Computed values

formula	system	theory	remark	nuclear quadrupole coupling constant C_Q of ¹⁷O [MHz]	electric field gradient asymmetry parameter
amorphous InGaZnO4 of low density (5.24 g/cm³)	O atom (bonded to 1 In, 1 Ga and 1 Zn; 3.13 Å from the defect) at an O vacancy holding two H (charge +2; as one H on metal and a hydroxyl; the missing O was bonded to 2 In and 2 Zn; nearest metals Zn at 1.9 Å, Zn at 2.0 Å, In at 2.3 Å, In at 2.7 Å and Ga at 3.5 Å)	r2SCAN	such values missed their lab check; a learned potential made the glass	5.91	0.15